{"formula": "NaBiTe2 (sodium bismuth telluride)", "sg": "No. 123", "xc": "GGA-PBE", "⟨vF⟩ [10⁵ m/s]": 3.371}
{"formula": "In2Ga3As5 (indium gallium arsenide)", "sg": "No. 119", "case": "ε_[110] = +2.25%, uniaxial", "experimental value": "Ga0.6In0.4As (alloy, F-43m): band gap = 0.9 eV (polycrystal, direct, n-type, extrapolated to 0 K, optical absorption)", "xc": "revTPSS", "remark": "doubtful: the gap is so narrow that the bands may be crossed or inverted", "calculated minimum direct band gap [eV]": 0.053}
{"formula": "zinc-blende BiIn", "xc": "GGA-PBEsol", "ρ_calc [g/cm3]": 7.078, "average nearest-neighbor distance [angstrom]": 2.911, "unit-cell edge length a [angstrom]": 6.723, "shortest Bi nearest-neighbor distance [angstrom]": 2.911}
{"formula": "rock-salt YS", "sg": "Fm-3m", "experimental value": "density = 4.95 g/cm³, a = 5.466 Å (NaCl type)", "xc": "r²SCAN", "ρ_calc [g/cm3]": 4.766, "average nearest-neighbor distance [angstrom]": 2.762, "unit-cell edge length a [angstrom]": 5.524, "mean distance d_avg of the 6 nearest atoms from the S site [angstrom]": 2.762}